Simulation summary

We ran HSE06 on H$_4$PbNCl$_3$ (No. 146) (+1.12% shear strain between [1-100] and [0001]) and found that its theoretical band gap is 3.49 eV.

When LuTaO$_4$ (No. 36) (on the lattice of LaTaO4) is calculated with RS-DDH, the theoretical band gap is 5.56 eV.